{"compound": "Ga₃AlPSb₃", "system": "thin (11-20)-oriented layer, approximately 8 Å thick, indexed in the unit cell of the ordered structure", "method": "BEEF-vdW", "IP [eV]": 5.09}
{"compound": "Sn₃S₄Se₂", "system": "neutral missing Se atom in a sheet, 27-site supercell", "method": "HSE06@PBE", "remark": "doubtful", "IP [eV]": 6.15}
{"compound": "EuSnF₇", "space_group": "P2₁", "system": "(100) surface, thickness t = 11.8 Å", "method": "PBEsol", "IP [eV]": 8.41}
{"compound": "Sb2SSe2", "space_group": "R3m", "system": "sheet, 1 layer", "method": "rVV10", "remark": "doubtful", "IP [eV]": 6.11}
{"compound": "Th2S2SeH2", "space_group": "R-3m", "system": "sheet, 1 layer", "method": "HSE06+D3(BJ)", "IP [eV]": 7.86}
{"compound": "KInSbH", "space_group": "R3m", "system": "(11-20) surface, thickness t = 11.3 Å", "method": "r²SCAN", "IP [eV]": 4.06}
{"compound": "La₂YIn₃Te₆", "space_group": "C2/m", "system": "(010) surface, thickness t = 20.0 Å", "method": "HSE06", "IP [eV]": 3.76}
{"compound": "CrS₂", "space_group": "R3m", "system": "2D form, number of layers: 3", "method": "r²SCAN+D3(BJ)", "remark": "doubtful", "IP [eV]": 5.73}
{"compound": "HgBr₂", "space_group": "P-3m1", "system": "2D form, number of layers: 4", "method": "r²SCAN+rVV10", "IP [eV]": 7.28}
{"compound": "HgSb2", "space_group": "I41/amd", "system": "(110) surface, 4.1 Å film", "method": "PBEsol", "IP [eV]": 4.22}
{"compound": "Sn₃Pt₂S₁₀", "space_group": "C2/m", "system": "2D form, number of layers: 2", "method": "r²SCAN+D3(BJ)", "IP [eV]": 6.57}
{"compound": "Pb₂CdSe₂Te", "space_group": "P-3m1", "system": "(10-10) surface, thickness t = 11.1 Å", "method": "TASK", "IP [eV]": 5.00}